Calculated properties

Na2SnZrS4 [P2/m]; DFT-HSE06; formation enthalpy -1.3 eV/atom
Ge2 Ti2 Y1 [No. 139]; mBEEF; formation enthalpy -0.7 eV/atom
Cd1 Mg7 O8 [No. 65]; DFT-r2SCAN; formation enthalpy -2.8 eV/atom
As1 Mg4 Pd6 Sb1 [No. 12]; r2SCAN+SOC (remark: doubtful: it includes the strain energy of another functional's geometry); formation enthalpy -0.6 eV/atom
matlockite-type PbFBr; LDA+SOC (remark: doubtful: it includes the strain energy of another functional's geometry); formation enthalpy -1.8 eV/atom
La1 Pd1 Pt4 [No. 187]; r2SCAN+SOC; formation enthalpy -0.8 eV/atom
Al1 Ga1 In2 S4 [No. 1]; DFT-PBEsol; formation enthalpy -0.7 eV/atom
CuAgHgSnSe2Te2 [C2]; LAK (remark: doubtful: it includes the strain energy of another functional's geometry); formation enthalpy -0.2 eV/atom
NaCa2BiO [P4/mmm]; WC; formation enthalpy -1.7 eV/atom
Br4 Li2 Zn1 [No. 111]; SG4; formation enthalpy -1.3 eV/atom
Bi1 In2 O6 Sb1 [No. 31]; DFT-r2SCAN; formation enthalpy -1.5 eV/atom
MgZnSi [P-62m]; DFT-PBEsol; formation enthalpy 0.0 eV/atom
C1 Zn2 [No. 194]; DFT (LDA); formation enthalpy 1.0 eV/atom
I5 K2 Rb3 [No. 71]; DFT-r2SCAN; formation enthalpy -1.8 eV/atom
Ag6 Al1 Cd1 [No. 187]; MACE-MPA-0 (machine-learned potential); formation enthalpy -0.1 eV/atom
In5AlP4As2 [P3m1]; DFT-HSE06 (remark: doubtful: it includes the strain energy of another functional's geometry); formation enthalpy -0.2 eV/atom
H4 I2 Mg1 O2 [No. 12]; DFT-r2SCAN; formation enthalpy -1.2 eV/atom
N2 Sn1 Ti3 [No. 194]; r2SCAN+SOC; formation enthalpy -1.4 eV/atom
MgZnSe2 [Pmc21]; DFT (LDA); formation enthalpy -0.9 eV/atom
A15 Mo3Sn [No. 223]; optB88-vdW; formation enthalpy 0.1 eV/atom
stannite Ag2CdGeSe4 [No. 121]; PET-OMAD-S (machine-learned potential); formation enthalpy -0.3 eV/atom
Ge2 Si3 [No. 194]; DFT-HSE06; formation enthalpy 0.5 eV/atom
As4 Cd3 Hg1 Sb4 [No. 160]; SOGGA; formation enthalpy 0.1 eV/atom
As1 Cl4 P3 Te4 [No. 156]; r2SCAN+D3(BJ) (remark: doubtful: it relaxed to a cell whose proportions differ from the given one's by over 8%); formation enthalpy -0.3 eV/atom
Cl1 H1 Lu1 [No. 166]; r2SCAN+D3(BJ); formation enthalpy -1.6 eV/atom
Ni2 Sb1 Zn1 [No. 225]; DFT-HSE06; formation enthalpy -0.2 eV/atom
Cu1 Hf1 Ti1 [No. 107]; mBEEF; formation enthalpy -0.2 eV/atom
Cu1 Te1 Tl1 [No. 129]; TM (remark: doubtful: it includes the strain energy of another functional's geometry); formation enthalpy -0.1 eV/atom
Mn1 Pt2 [No. 71]; DFT-HSE06 (remark: not the ground state); formation enthalpy -0.5 eV/atom
LuAuO2 [P63/mmc]; MACE-MPA-0 (machine-learned potential); formation enthalpy -2.4 eV/atom
Au2 In1 S1 Sc1 Se3 [No. 1]; DFT-r2SCAN; formation enthalpy -0.8 eV/atom
H3 I3 Se3 Ti1 Zr2 [No. 8]; r2SCAN+rVV10 (remark: doubtful: it includes the strain energy of another functional's geometry); formation enthalpy -1.1 eV/atom